Simulation summary

bare Ru(0001) slab, C atom (in C8H20N2Si; bonded to N and 3 C; C-N 1.48 Å, C-C 1.53 Å) of reacted SiH2(NHtBu)2 (split into C8H21N2Si (on Ru) and H (on Ru)), adsorption density 0.63 nm⁻² | RPBE ΔSCF on r2SCAN+rVV10 geometries (remark: its lab check passed, but had no case like this; other products may be lower; a charge-transfer final state, so the main line may lie higher) | binding energy E_b of the carbon 1s level with respect to the Fermi energy after calibration to one experimental line: 286.03 eV
(101) surface of α-cristobalite SiO2 with a single-silanol density of 4.9 nm⁻², C atom (in C4H12NO3Si; bonded to 3 H and Si) of the adsorbed product of the step O-SiMe2(NMe2)* + O3 → O-SiMe(NMe2)(CH2-OOOH)* (earlier: SiMe2(NMe2)2 binds at O-H and loses NMe2 as HNMe2), adsorption density 0.61 nm⁻² | r2SCAN ΔSCF on r2SCAN+rVV10 geometries (remark: its lab check passed, but had no case like this; the product may have lower forms) | binding energy E_b of the carbon 1s level with respect to the vacuum level of the surface without adsorbates (calibrated to one measured line): 290.13 eV